In3GaSe3S in P3m1, at 2 GPa
functional: r2SCAN+D3(BJ)
atomic volume: 26.0 Å³/atom

SnSi3 in P3m1, +2.4% uniaxial strain along [1-100]
functional: PET-MAD-S 1.6 (machine-learned potential)
atomic volume: 23.9 Å³/atom